Simulation summary

HfZrSnS6 in P3m1, +2% biaxial strain in the (0001) plane
functional: PBE+D3(BJ)
lattice constant a: 3.704 Å
lattice constant c: 17.10 Å
density: 4.747 g/cm³
mean distance to the nearest neighbour: 2.574 Å
shortest distance from Zr to its first shell of neighbours: 2.571 Å
longest distance from Zr to its first shell of neighbours: 2.572 Å

trigonal HgTiNSb in P3m1
functional: DFT-PBE
remark: doubtful
lattice constant a: 4.322 Å
lattice constant c: 6.004 Å

tetragonal GeBi2S2Te2 in I-4m2
functional: DFT-PBE
lattice constant a: 6.015 Å
lattice constant c: 11.11 Å
density: 6.694 g/cm³
mean distance to the nearest neighbour: 2.861 Å
shortest distance from Bi to its first shell of neighbours: 2.849 Å
longest distance from Bi to its first shell of neighbours: 3.145 Å

monoclinic ordered Hf1.5Zr1.5N2 in C2/m, -3% uniaxial strain along [001]
functional: DFT-PBE
lattice constant a: 15.92 Å
lattice constant b: 3.270 Å
lattice constant c: 5.453 Å
density: 10.22 g/cm³
mean distance to the nearest neighbour: 2.249 Å
shortest distance from Zr to its first shell of neighbours: 2.250 Å

tetragonal Sr2ZrRuO6 in P4/mbm, +2% uniaxial strain along [110]
functional: DFT (LDA)
lattice constant a: 5.563 Å
lattice constant c: 8.064 Å
density: 6.171 g/cm³
mean distance to the nearest neighbour: 2.102 Å
shortest distance from Zr to its first shell of neighbours: 2.031 Å
longest distance from Zr to its first shell of neighbours: 2.068 Å

2H-barium cobaltite, +2% biaxial strain in the (0001) plane
functional: DFT-PBEsol
lattice constant a: 5.727 Å
lattice constant c: 4.697 Å
density: 6.080 g/cm³
mean distance to the nearest neighbour: 2.075 Å
shortest distance from Ba to its first shell of neighbours: 2.870 Å
longest distance from Ba to its first shell of neighbours: 2.986 Å
measured: unstrained BaCoO3 (2H-BaNiO3 type, P63/mmc): a = 5.652, c = 4.763 Å; unstrained BaCoO3 (BaNiO3 type, P63/mmc): density = 6.1 g/cm³

orthorhombic ZrTaSi2 in Pmmm, at 16 GPa
functional: DFT-PBE
lattice constant a: 3.662 Å
lattice constant b: 3.734 Å
lattice constant c: 4.505 Å
density: 8.850 g/cm³
mean distance to the nearest neighbour: 2.615 Å
shortest distance from Ta to its first shell of neighbours: 2.615 Å

monoclinic ordered Hf0.5Ti0.5O2 in P2_1/m
functional: DFT-PBEsol
lattice constant a: 6.174 Å
lattice constant b: 3.850 Å
lattice constant c: 9.294 Å
density: 4.367 g/cm³
mean distance to the nearest neighbour: 1.880 Å
β of the conventional cell: 91.42 °
measured: Hf0.5Ti0.5O2 (Pbcn): density = 7.21 g/cm³

2H-tungsten telluride in P6_3/mmc
functional: r²SCAN+rVV10
lattice constant a: 3.545 Å
lattice constant c: 14.24 Å
density: 9.406 g/cm³
mean distance to the nearest neighbour: 2.726 Å
measured: WTe2 (orthorhombic, Pmn21): density = 9.51 g/cm³

Pb4SnS3Te2 in I4mm, +1% uniaxial strain along [110]
functional: DFT (LDA)
lattice constant a: 4.322 Å
lattice constant c: 30.13 Å
density: 7.663 g/cm³
mean distance to the nearest neighbour: 2.886 Å
shortest distance from Pb to its first shell of neighbours: 2.831 Å
longest distance from Pb to its first shell of neighbours: 3.357 Å

orthorhombic IrMoO5 in Amm2, +1.5% biaxial strain in the (001) plane
functional: DFT-PBE
lattice constant a: 3.832 Å
lattice constant b: 3.995 Å
lattice constant c: 12.38 Å
density: 6.449 g/cm³
mean distance to the nearest neighbour: 1.913 Å
shortest distance from O to its first shell of neighbours: 1.782 Å

orthorhombic BaSrTiSnO6 in Pmm2
functional: DFT (LDA)
lattice constant a: 5.593 Å
lattice constant b: 5.616 Å
lattice constant c: 4.017 Å
density: 6.417 g/cm³
mean distance to the nearest neighbour: 2.092 Å

trigonal ordered Mg0.125Zn0.875S in P3m1, +1% biaxial strain in the (0001) plane
functional: DFT-PBE
lattice constant a: 7.819 Å
lattice constant c: 6.295 Å
density: 3.679 g/cm³
mean distance to the nearest neighbour: 2.371 Å
shortest distance from S to its first shell of neighbours: 2.361 Å
longest distance from S to its first shell of neighbours: 2.459 Å

orthorhombic Hf2ZrNbO8 in Pmm2, +0.8% biaxial strain in the (001) plane
functional: DFT-PBEsol
lattice constant a: 3.590 Å
lattice constant b: 7.178 Å
lattice constant c: 5.083 Å
density: 8.482 g/cm³
mean distance to the nearest neighbour: 2.064 Å
shortest distance from Nb to its first shell of neighbours: 2.038 Å

rhombohedral Co3Ni2Si10 in R-3m
functional: DFT-PBE
lattice constant a: 3.798 Å
lattice constant c: 46.72 Å
density: 4.908 g/cm³
mean distance to the nearest neighbour: 2.300 Å
shortest distance from Co to its first shell of neighbours: 2.262 Å
longest distance from Co to its first shell of neighbours: 2.344 Å

niccolite (nickel arsenide), at 2.5 GPa
functional: DFT-PBEsol
lattice constant a: 3.582 Å
lattice constant c: 4.921 Å
density: 8.115 g/cm³
mean distance to the nearest neighbour: 2.406 Å
shortest distance from Ni to its first shell of neighbours: 2.406 Å
longest distance from Ni to its first shell of neighbours: 2.461 Å
measured: NiAs (NiAs type, P63/mmc) at ambient pressure: a = 3.6, c = 5 Å; NiAs (P63/mmc) at ambient pressure: density = 7.78 g/cm³